Computed values

Compound, Symmetry, System, Method, Remark, Result, expt.
AuBi₂Te (gold bismuth telluride), R-3m, -, PET-OMat-S (machine-learned potential), -, bulk modulus 54 GPa, -
Pt₂S₃Se, Pm, -, r2SCAN+rVV10, -, calculated widest gap near the Fermi level 0.472 eV; calculated gap between filled and empty levels 0.472 eV, -
PtAg, Pmmn, -, HSE06, -, calculated band gap 0.00 eV, -
KCaBrI₂, P2₁/m, "(010) face, 6.9 Å thick", HSE03, -, electron affinity 2.33 eV, -
CaZnSbH, P3m1, "neutral Zn-on-Ca antisite (Zn_Ca), supercell of 36 atoms", HSE06, -, calculated widest gap near the Fermi level 0.884 eV; calculated gap between filled and empty levels 0.884 eV, -
Ag₂CuPS₄, I-4, -, PBEsol, without LO-TO splitting, top optical phonon 467 cm⁻¹, -
AgAlS₂ (silver aluminum sulfide), Pna2₁, "(010) face, 15.7 Å thick", HSE06, -, calculated band gap 3.23 eV, "bulk AgAlS2 (chalcopyrite, I-42d): band gap = 3.13 eV"
Ti₂N₂O, Cmc2₁, "(010) face, 12.0 Å thick", PBEsol, -, electron affinity 2.63 eV, -
Cu2Al4AsPSe4, C222, -, PET-OMat-S (machine-learned potential), -, volume 22.1 Å³ per atom, -
SrSbO₂Cl, P2₁/m, "(110) face, 10.5 Å thick", PBEsol, -, ionization potential 5.98 eV, -
Hf₂Zr₂N₃ (hafnium zirconium nitride), C2/m, "(110) face, 9.2 Å thick", r2SCAN, -, work function 3.44 eV, -
AlCl₃ (aluminum chloride), R-3, "neutral Cl vacancy (V_Cl), supercell of 32 atoms, under aluminum-rich conditions", r2SCAN+D3(BJ), -, defect formation energy 1.93 eV, -
low quartz (SiO₂), -, -, PBEsol, -, lattice constant a 4.958 Å; lattice constant c 5.453 Å, "a = 4.91, c = 5.4 Å (low quartz (trigonal), low-temperature form, called beta in source)"
V-W-Rh compound V₃WRh₈, C2/m, -, PBEsol, doubtful: it relaxed to a cell whose proportions differ from the given one's by over 8%, longitudinal speed of sound in a polycrystal 5.987 km/s; transverse speed of sound in a polycrystal 3.140 km/s; elastic Debye temperature 438.4 K, -
Sb₂Se₂Te, R3m, "Ta incorporated on the Sb sublattice (Ta_Sb) (next to 6 Se), site fraction 1/14", r2SCAN+rVV10, -, calculated widest gap near the Fermi level 0.515 eV; calculated gap between filled and empty levels 0.000 eV, -
V3WRu2, Cmmm, -, r2SCAN, -, density of states within about 0.4 eV of the Fermi level 0.912 states/eV per atom, -